Calculations on ZrTaRh2 (space group P4/mmm) with HISS yield a cell volume per atom of 16.8 A^3/atom.